Calculated properties

* O₆SnSr₂Ti (space group P4/mmm), ordered, space group P4/mmm, 67% unlike pairs: PBEsol energy relative to the Fm-3m order 8.029 meV/atom
* lead zirconium oxide (PbZrO₃) (space group Pm3̄m), P = 5 GPa: SevenNet-l3i5 (machine-learned potential) bulk modulus 174 GPa [observed: PbZrO3 (orthorhombic perovskite, Pbam) at ambient pressure: bulk modulus = 154 GPa]
* perovskite AlNTi₃, +3% uniaxial deformation along [110], cell otherwise fixed: LDA (remark: doubtful) energy relative to the unstrained cell 8.292 meV/atom
* AgMo (space group Pm3̄m): r2SCAN formation energy 1.05 eV per atom